Simulation summary

H_i at the SiO<sub>2</sub>/Al<sub>0.25</sub>Ga<sub>0.75</sub>N interface for both polarities of Al<sub>0.25</sub>Ga<sub>0.75</sub>N, 2.4 Å into the amorphous SiO2 from interface 1, the metal face, (0001), of Al0.25Ga0.75N against SiO2, bonded to 1 O at charge +1, bonded to 1 Al + 1 Si at charge -1
functional: DFT-HSE06
remark: one site in one model; a metastable level; the H stays a proton, with its electrons on the stack's own atoms; its depth differs with its charge; this method missed its lab check
trap energy E<sub>T</sub> − E<sub>V</sub> for the 0/-1 transition, with respect to the Al<sub>0.25</sub>Ga<sub>0.75</sub>N valence band: 1.79 eV
conduction band minimum of Al<sub>0.25</sub>Ga<sub>0.75</sub>N minus the (0/-1) charge transition level: 1.93 eV
0/-1 CTL referenced to the VBM of amorphous SiO<sub>2</sub>: 2.80 eV
E<sub>CBM</sub>(a-SiO<sub>2</sub>) − ε(0/-1): 4.67 eV